First-principles data

At the ωB97M-V/SMD//B3LYP-D4 level, the aqueous-phase scission of the Si-C linkage by HF in the Si(CH$_{3}$)(OH)$_{2}$-CH$_{3}$ cluster representing a low-κ SiCOH dielectric (1 M etchant, +3 explicit H2O, dissociative route) (remark: this method missed its lab check) shows a gas-phase electronic part of the Gibbs energy barrier at 25 °C of 101.3 kJ/mol, a continuum solvation part of the Gibbs energy barrier at 25 °C of 11.8 kJ/mol, a zero-point part of the Gibbs energy barrier at 25 °C of 1.9 kJ/mol, a thermal enthalpy part of the Gibbs energy barrier at 25 °C of -1.9 kJ/mol and an entropic (-TΔS) part of the Gibbs energy barrier at 25 °C of 53.2 kJ/mol. According to DD-r²SCAN, a tin-on-yttrium substitution in bixbyite Y$_{2}$O$_{3}$ (Y site with 6 O ligands, mean bond length 2.28 Å, net spin moment 1 μB when the charge is -2 and 0 μB when it is -3) (remark: one charge is never the lowest (negative U); such values missed their lab check) has a vertical photoionization energy (electron release from charge -3) of 1.65 eV. At the HISS level, a carbon-on-oxygen substitution in m-ZrO$_{2}$ (O site with 3 Zr ligands, mean bond length 2.09 Å, net spin moment 1 μB when the charge is +3 and 2 μB when it is +2) (remark: it has rearranged away from the named sites; one charge is never the lowest (negative U); the spin is unsure; such values missed their lab check) shows a relaxation energy (charge +3, from the geometry of charge +2) of 2.22 eV. At the ωB97M-V/SMD//B3LYP-D4 level, the second transition state in the aqueous oxidation of the Ge-Ge bond of GeH2(OH)-GeH3 (a cluster model of germanium) by ClO⁻ (3 further explicit waters, etchant at 1 mol/L, multistep oxidation; at this point: Ge-O forms, Ge-Ge breaks and O-Cl breaks) shows a Ge-Ge Wiberg bond order (bond to the leaving group) of 0.68, an intrinsic atomic orbital charge on the central Ge of 0.80 e and an intrinsic atomic orbital charge on the leaving Ge of 0.27 e. At the optB86b-vdW on r²SCAN geometries level, vacancy-assisted chromium migration in TiSi$_{2}$ [Cmcm] (substituting for Ti, with an Ti vacancy partner, cell setting a < c < b) (remark: not checked against measurements) shows a solute-vacancy binding energy (positive if they attract) of 0.13 eV. At the PBEsol on r²SCAN+rVV10 geometries level, an O vacancy at the 180° domain boundary on the (010) plane in polar Pca2₁ HfO$_{2}$ (with the tetragonal pattern kept and the polar layers in register, at -2% biaxial strain across the polar axis, charge +2, defect at (0.25, 0.75, 0.25) of the non-polar parent's cell, 3-fold O site, one defect per 52 Å² of wall, wall moving with oxygen staying in its cation tetrahedron) (remark: not checked against measurements; the periodic cell distorts the wall's potential step; the wall slides freely from some places; uncorrected for its images' field, which can attract the wall) shows a highest overall climb for the wall to pass the defect (easier direction) of 0.858 eV and a highest overall climb for the wall to pass the defect (harder direction) of 0.910 eV. According to RPA@PBEsol//r²SCAN+rVV10, the reaction OH(surface) + HF(g) → F(surface) + H2O(g) on tetragonal SrTiO$_{3}$(001), SrO-ended, hydroxylated and restructured, bearing OH bridged between two Sr as well as lattice OH, with 0.8 OH nm⁻² replaced by F (in-plane supercell area: 1.21 nm2) (remark: not checked against measurements) has a mean reaction energy (from zero up to this coverage) of -0.77 eV. According to r²SCAN ΔSCF on HSE06 geometries, a Si atom (bonded to 2 O at 1.59 to 1.92 Å and 2 C at 1.86 to 1.87 Å; 1.9 Å from the defect's centre; 0.6 Å into the 4H-SiC from the interface at the Si face (0001) of 4H-SiC) at a C vacancy (charge +2; 1.3 Å into the 4H-SiC from the interface at the Si face (0001) of 4H-SiC) in a stack of SiO2 on the polar faces of 4H-SiC (remark: atoms' shifts narrowly missed their lab check; one small model of the interface; atoms move off their sites; the frozen core made Si's shifts 12% too large in test molecules) has a core-level Si 2p binding-energy shift (relative to the same atom without the defect) of 2.01 eV. At the r²SCAN+rVV10 level, a gain peak (mostly the bend of OH bonded to Al and Si) in the infrared difference spectrum (after less before, reacting groups only, field normal to the surface, 20 cm-1 line width) of the step O-SiMe3* + AlMe2(OiPr) → O-AlMe(OiPr)* + SiMe4 (earlier: SiMe3(NMe2) binds at O-H and loses NMe2 as HNMe2) on hydroxylated α-cristobalite SiO$_{2}$(101) (single silanols, 4.9 OH/nm²) (slab model with a cell area of 1.6 nm²) (remark: not checked against measurements; the product may have lower forms) shows an infrared intensity gained (per cell, as that of one line of the same height) of 220 km/mol. At the r²SCAN+rVV10 level, the short-circuited Mo(110)/Pca2_1-Hf$_{0.5}$Zr$_{0.5}$O$_{2}$(001)/Mo(110) heterostructure (8-cation-plane ordered-alloy film, bcc Mo electrodes strained to the film's in-plane lattice, abrupt monodomain model, P referenced to cubic fluorite, top electrode's interfacial plane replaced by Ta, polarization directed away from the top interface) (remark: not checked against measurements) shows an out-of-plane polarization in the film's middle as a share of the bulk's of 102 %. At the r²SCAN+rVV10 on r²SCAN geometries level, an extra Co atom in amorphous ZnSnO3 (charge +2, Fermi level at mid-gap, mean over cells' lowest sites) (remark: not checked against measurements; a learned potential made the glass; charge or spin leaves the guest in some cells) shows a solution energy (against bulk Co) of -1.83 eV and a solution energy (against a free Co atom) of -6.73 eV. At the r²SCAN+rVV10 level, polar o-Hf$_{0.25}$Zr$_{0.75}$O$_{2}$ with 3.12% of the cations replaced by Sr and 1.56% of the O sites left vacant as compensation (σ = 0, Zr$_{24}$Hf$_{7}$SrO$_{63}$ SQS (one configuration), homogeneous P reversal through Pbcm, O anions traversing the metal planes) (remark: this method missed its lab check; real films switch at far lower fields) shows an intrinsic coercive field from the path's steepest slope (forward) of 15.1 MV/cm and an intrinsic coercive field from the path's steepest slope (backward) of 15.3 MV/cm. At the rev-vdW-DF2 level, solid Os(cod)(C7H5F3) (C7H5F3 has SMILES FC(F)(F)c1ccccc1) (molecular crystal, space group P212121, Z = 4 per primitive cell, hypothetical packing taken from the Ru analogue) shows a density of 2.310 g/cm³, a shortest lattice constant of 8.196 Å, a middle lattice constant of 10.980 Å and a longest lattice constant of 14.204 Å. At the r2SCAN meta-GGA level, polar orthorhombic (Pca21) HfO2 with Mg on 3.12% of the cation sites and Nb on 6.25% of the cation sites (stress-free, one quasi-random Hf29Nb2MgO64 cell, single domain, axis 1 the long one and 3 along the polarization as counted from fluorite) (remark: not checked against measurements) shows an elastic constant C11 of 362 GPa, an elastic constant C22 of 405 GPa, an elastic constant C33 of 400 GPa, an elastic constant C23 of 128 GPa, an elastic constant C13 of 100 GPa and an elastic constant C12 of 136 GPa. At the HSE06 on r²SCAN geometries level, a Zn atom (neighbours O at 1.95, 1.96 and 2.04 Å; H at 1.68 Å; nearest metal Zn at 2.97 Å; 1.68 Å from the defect) at an O vacancy holding two H (charge +2; as one H on metal and a hydroxyl; the missing O was bonded to 2 In and 2 Zn; nearest metals Zn at 1.8 Å, In at 2.4 Å, In at 2.4 Å, Zn at 2.8 Å and Zn at 3.6 Å) in amorphous In-Zn oxide (In:Zn = 1:5) (remark: such values missed their lab check; a learned potential made the glass) shows a quadrupole coupling C_Q of ⁶⁷Zn of 15.6 MHz and a field-gradient asymmetry η of 0.52. According to RPBE, an adsorbed Co monomer on a pseudomorphic Ir double layer on Rh(111) (remark: the same calculation in r2SCAN+rVV10 missed its lab check on metal adatoms; the added element's arrangement is assumed) has an adsorption energy from the free atom (negative if bound) of -3.525 eV.